Simulation summary

formula & space group & case & method & computed band gap [eV] \\
\hline
beryllium zinc oxide BeZnO$_{2}$ & P3m1 & under biaxial strain of +0.75% in the (0001) plane & PBE0@PBE & 4.7 \\